Simulation summary

| formula | system | theory | remark | result |
|---|---|---|---|---|
| surface-bound H atom on the Al-terminated NiAl(100) slab | weakest-bound of 7 H_ads per cell (10.6 nm⁻²), lowest-energy site, the rest coadsorbed | rev-vdW-DF2 | - | vertical offset of H above the highest atoms of the clean substrate 1.64 angstrom; H–Al nearest-neighbour distance 1.60 angstrom; distance from H to its nearest H neighbor in the adlayer 2.81 angstrom; partial charge on H from Bader analysis -0.63 e |
| inward-diffusion transition state of H at the ferromagnetic Ni(100) surface | H areal density 1.8 × 10¹⁴ cm⁻², lowest-energy subsurface site no deeper than 2.15 Å ↔ lowest-energy site at 2.15–4.3 Å depth | rev-vdW-DF2 | - | vertical offset of H above the highest atoms of the clean substrate -2.23 angstrom; H–Ni nearest-neighbour distance 1.55 angstrom; partial charge on H from Bader analysis -0.18 e; change in slab magnetic moment Δμ -0.7 μB |
| transition-state structure for H diffusing into the Ti(0001) slab | H areal density 1.9 × 10¹⁴ cm⁻², lowest-energy subsurface site no deeper than 2.15 Å ↔ lowest-energy site at 2.15–4.3 Å depth | rev-vdW-DF2 | magnetic, but relaxed without spin | vertical offset of H above the highest atoms of the clean substrate -1.08 angstrom; H–Ti nearest-neighbour distance 1.82 angstrom; partial charge on H from Bader analysis -0.75 e |
| H in place of one Al atom 2.2 Å below the Al/Rh-terminated RhAl(110) surface | H sits at the side of the vacancy, whose formation is included | rev-vdW-DF2 | - | vertical offset of H above the highest atoms of the clean substrate -1.18 angstrom; off-center displacement of H 1.00 angstrom; H–Rh nearest-neighbour distance 1.73 angstrom; partial charge on H from Bader analysis -0.09 e; greatest distance moved by a host atom 0.09 angstrom |
| the transition state for diffusion of H into the Al-terminated Al3Ti(110) surface | 1.4 H atoms/nm², between its most stable site up to 2.15 Å deep and that 2.15 to 5 Å deep | rev-vdW-DF2 | - | vertical offset of H above the highest atoms of the clean substrate -2.40 angstrom; H–Ti nearest-neighbour distance 1.80 angstrom; H–Al nearest-neighbour distance 1.83 angstrom; partial charge on H from Bader analysis -0.93 e |
| H penetration TS at ZrSi2(021) (Si-terminated) | axes c < a < b, 1.6 H atoms/nm², between its most stable site on the surface and that up to 2.58 Å deep | rev-vdW-DF2 | - | vertical offset of H above the highest atoms of the clean substrate -1.05 angstrom; H–Si nearest-neighbour distance 1.63 angstrom; H–Zr nearest-neighbour distance 2.05 angstrom; partial charge on H from Bader analysis -0.67 e |